Calculated properties

compound & system & functional & remark & DOS within ~0.4 eV of E$_F$ [states/eV per atom] \\
\hline
CsCl-type ScRu & zirconium on the scandium site, Zr doping level: 12.5% & DFT (r2SCAN) & doubtful & 0.717 \\